Task: estimate the r²SCAN+U result for triclinic CuMg2V2O8 (space group P-1).
Answer: bulk modulus 77 GPa

Task: estimate the r²SCAN+rVV10 result for orthorhombic GaSiAs (space group Imm2).
Answer: bulk modulus 80 GPa

Task: estimate the r²SCAN result for CeIr2Ge2 (space group P4/nmm).
Answer: bulk modulus 159 GPa

Task: estimate the GGA-PBEsol result for tetragonal YTiNi (space group P4/nmm).
Answer: bulk modulus 97 GPa

Task: estimate the r²SCAN+rVV10 result for monoclinic In3Te2S2 (space group C2/m).
Answer: bulk modulus 49 GPa

Q: What does r²SCAN give for orthorhombic K2PdO2 (space group Immm)?
A: The bulk modulus is 64 GPa.

Q: What does r²SCAN+rVV10 give for In2TeSe2 (space group I41md)?
A: The bulk modulus is 18 GPa.

Task: estimate the r²SCAN result for tetragonal MgZr3Pd12 (space group P4/mmm).
Answer: bulk modulus 171 GPa

Q: What does r²SCAN give for orthorhombic Rb2SnAs2 (space group Ibam)?
A: The bulk modulus is 19 GPa.

Q: What does r²SCAN give for Ti3NbN4 (space group Pm-3m)?
A: The bulk modulus is 304 GPa.

Task: estimate the r²SCAN result for tetragonal In2AsTe (space group P4/mmm).
Answer: bulk modulus 58 GPa

Q: What does r²SCAN give for orthorhombic Pr2Au3In5 (space group Cmc2_1)?
A: The bulk modulus is 81 GPa.